Simulation summary

Formula; Space group; Case; Theory; Remark; Result
PbO2; Pnma; Pt substituting for Pb, 1 in 8; rVV10; doubtful: the average over energy may be far from the value at the Fermi level itself, and can even change the other way; density of states within about 0.4 eV of the Fermi energy 0.281 states/eV per atom
Pt₃SnSe₈; P3̄m1; neutral platinum vacancy (V(Pt)) (site 2 of 2), calculated in a cell of 36 atoms; HSE12; -; density of states within about 0.4 eV of the Fermi energy 0.216 states/eV per atom
PdRh₈; I4/mmm; -; PBEsol; -; density of states within about 0.4 eV of the Fermi energy 1.459 states/eV per atom
Sn₂Pt₉Co; P4/mmm; -; PBEsol; not the ground state; "density of states within about 0.4 eV of the Fermi energy 0.827 states/eV per atom; spin polarization ratio near the Fermi energy -33.73 %; largest on-site spin moment 2.248 Bohr magnetons"
Cr₅Ge₃C; P6₃/mcm; boron-for-carbon substitution (B(C)), 25% B doping; SCAN+rVV10; -; "density of states within about 0.4 eV of the Fermi energy 0.637 states/eV per atom; spin polarization ratio near the Fermi energy 11.93 %; cell spin magnetic moment 25.55 Bohr magnetons; largest on-site spin moment 2.019 Bohr magnetons"
In₈Hf₅Y; P4/mbm; far configuration; HSE06; -; density of states within about 0.4 eV of the Fermi energy 0.506 states/eV per atom
PtLaMgGe₂; I4̄m2; neutral germanium vacancy (V(Ge)), calculated in a cell of 25 atoms; AM05; -; density of states within about 0.4 eV of the Fermi energy 0.399 states/eV per atom
CrZrBa₂O₆; I4/mmm; -; PBEsol; -; "density of states within about 0.4 eV of the Fermi energy 0.313 states/eV per atom; spin polarization ratio near the Fermi energy 99.91 %; largest on-site spin moment 1.694 Bohr magnetons"
ZnCuRh₂Sc₄; R3̄m; -; LDA; -; density of states within about 0.4 eV of the Fermi energy 0.665 states/eV per atom
Ru₃TaB; Pm3̄m; neutral tantalum on the ruthenium site (Ta(Ru)), calculated in a cell of 35 atoms; r2SCAN; -; density of states within about 0.4 eV of the Fermi energy 0.398 states/eV per atom
Ga₃Nb₃Ti₇Sb₃; P6̄2m; neutral gallium on the antimony site (Ga(Sb)), calculated in a cell of 32 atoms; r2SCAN; -; density of states within about 0.4 eV of the Fermi energy 0.786 states/eV per atom
ZnPt₃La₄; Pmm2; -; HSE06; -; density of states within about 0.4 eV of the Fermi energy 0.643 states/eV per atom